formula	symmetry	case	theory	remark	result
electron-induced heterolytic cleavage FeH(CO)4 → Fe(CO)4⁺ + H⁻ in the gas phase	-	-	r2SCAN-D4//ωB97X-D3(BJ)	not checked against measurements; a ground state's spin is unsure	Eth (thermochemical, 0 K) 9.65 eV
VSi2	P6222	interstitial V	RPBE	the same calculation in r2SCAN missed its lab check on diffusion in compounds; a lower path may exist	migration barrier perpendicular to the c axis 1.28 eV; activation energy for diffusion in the basal plane (formation + migration), stoichiometric crystal at 300 °C 6.61 eV; activation energy for basal migration, measured from the lowest-lying metastable configuration on the path 1.00 eV
the gas-phase dissociative ionization e⁻ + C2H2 → CH⁺ + CH + 2 e⁻	-	parent molecule: acetylene	B2GP-PLYP-D3(BJ)//ωB97X-D3(BJ)	this method's mean absolute error is over its lab check's limit	Eth (thermochemical, 0 K) 20.66 eV
the gas-phase dissociation IrI(CO)2⁺ → IrI(CO)⁺ + CO	-	-	ωB97M-V//ωB97X-D3(BJ)	not checked against measurements	D(0 K) 2.09 eV
gaseous InH3(NH3)	-	name: amminetrihydridoindium	r2SCAN-D4//ωB97X-D3(BJ)	not checked against measurements	vertical ionisation energy (VIE) 9.34 eV; ionization energy (adiabatic, cation in loosely held pieces) 7.80 eV; adiabatic electron affinity (anion is a weakly bound complex of fragments) 0.12 eV; VDE (anion optimizes to a loose complex of fragments) 1.51 eV
zinc-blende Ge0.5Si0.5	-	N in an interstitial position, modeled as ordered, q = -1 defects at 1E20/cm³, no phonon scattering by electrons or holes	r2SCAN + T-matrix and Boltzmann transport	this method missed its lab check on dopants that give free carriers; the real, disordered material conducts heat much less well	relative reduction in κph (300 K) 60 %; 300 K thermal resistivity rise due to defects 12 m K/kW
bixbyite In2O3	-	vacancy-assisted diffusion of substitutional Si on In sites, path: the lowest for long-range travel, charge -2	DFT-PBEsol	a rival form or path lies close; not checked against measurements	lowest eigenvalue of the saddle-point elastic dipole tensor relative to the orientation-averaged ground state (positive for lattice expansion) -16.6 eV; middle eigenvalue of ΔP = P_saddle − ⟨P_ground state⟩, with ⟨ ⟩ the average over orientations (positive for lattice expansion) -10.7 eV; largest principal value of the saddle-point elastic dipole tensor relative to the orientationally averaged ground-state dipole tensor (positive for lattice expansion) -4.5 eV
gas-phase dissociative ionization e⁻ + SiF2(NEtMe) → SiF(NEtMe) + F⁺ + 2 e⁻	-	-	r2SCAN-D4//ωB97X-D3(BJ)	not checked against measurements	Eth (thermochemical, 0 K) 22.24 eV
atomic fluorine overlayer on the Ni/Si-terminated (010) surface of NiSi (b < a < c setting)	-	1.16 nm² surface supercell	r2SCAN+rVV10//rev-vdW-DF2	not checked against measurements; at best metastable in rev-vdW-DF2; lies above a mixture of thinner and denser layers in rev-vdW-DF2	average formation energy per adsorbate at a coverage of 7.8 nm⁻², relative to gas-phase F2 -4.40 eV; average formation energy per adsorbate at a coverage of 8.7 nm⁻², relative to gas-phase F2 -4.26 eV
Ce-substituted Pca2₁ Hf0.5Zr0.5O2, 6.25% of cation sites	-	(111)-oriented film at -2% epitaxial strain, biaxial, one Hf15Zr15Ce2O64 special quasirandom structure, uniform switching through the Pbcm phase, oxygen ions passing through the cation planes	r2SCAN+rVV10	-	anion switching displacement relative to the cations (mean) 0.677 angstrom; anion effective charge Z_eff averaged over its displacement -2.04 e
hexagonal C	#194	graphite-type structure, (0001)[2-1-10] shear, all other stress components relaxed	r2SCAN+rVV10	-	length of the most stretched C–C bond at 0% shear strain 1.417 angstrom; length of the most stretched C–C bond at 1.4% shear strain 1.417 angstrom; length of the most stretched C–C bond at 3.5% shear strain 1.417 angstrom; length of the most stretched C–C bond at 7% shear strain 1.417 angstrom; length of the most stretched C–C bond at 8.8% shear strain 1.417 angstrom; length of the most stretched C–C bond at 10.1% shear strain 1.417 angstrom
one Li atom on free-standing monolayer 1T-HfS2 with one S vacancy in the upper face	-	at the transition state for passing through	r2SCAN+rVV10	-	sheet distortion energy (E_dist) 0.66 eV
bare Mo(110)	-	reaction tBuCOOH → C5H9O2* + H* (by C-H scission; tBuCOOH = pivalic acid), 1.12 nm² cell	r2SCAN+rVV10	-	C–H separation at the saddle point for the bond that breaks 1.63 angstrom; lower bound on the imaginary frequency along the reaction coordinate at the transition state 958 cm⁻¹
gas-phase reaction In(NMe2)3 + NH3 → In(NH2)(NMe2)2 + HNMe2	-	-	transition-state theory on CCSD(T)//PBE0-D3(BJ)	not checked against measurements; the saddle lies below the separated products; the reactants first form a complex; the barrier from the reactants' complex may be much higher	log10 k_eff (s⁻¹) per molecule at 100 Pa co-reactant pressure and 200 °C 4.1; log10 k_eff (s⁻¹) per molecule at 100 Pa co-reactant pressure and 300 °C 3.9; log10 k_eff (s⁻¹) per molecule at 100 Pa co-reactant pressure and 400 °C 3.7
vacancy-compensated Sb-doped Pca2₁ Hf0.5Zr0.5O2, Sb on 6.25% of cation sites and vacancies on 1.56% of O sites	-	zero external stress, single Hf15Zr15Sb2O63 SQS cell, concerted ferroelectric switching via tetragonal geometry	DFT-PBEsol	the same calculation in r2SCAN+rVV10 missed its lab check; the tetragonal structure is distorted; real films switch at far lower fields	intrinsic coercive field for forward switching, from the steepest slope of the energy path 18.7 MV/cm; intrinsic coercive field from the maximum slope of the switching path, backward 6.6 MV/cm
amorphous SiO2 with 2.1 OSiMe3 and 2.1 OH per nm²	-	recoil ejection of CH3 from the surface, CH3 launched as a whole with 4.962 eV along the outward normal, its C having 1 bond to surface Si and lying 0.92 Å below the outermost atom, 1.45 nm² surface cell, T = 0 K, single trajectory	r2SCAN molecular dynamics	a learned potential made the glass	spin magnetic moment within the atom-centered spheres of the CH3 at 6.7 fs into the trajectory 0.00 μ_B; spin magnetic moment within the atom-centered spheres of the CH3 at 14.48 fs into the trajectory 0.00 μ_B; spin magnetic moment within the atom-centered spheres of the CH3 at 25.83 fs into the trajectory 0.00 μ_B; spin magnetic moment within the atom-centered spheres of the CH3 at 40.74 fs into the trajectory 0.37 μ_B; spin magnetic moment within the atom-centered spheres of the CH3 at 63.24 fs into the trajectory 0.42 μ_B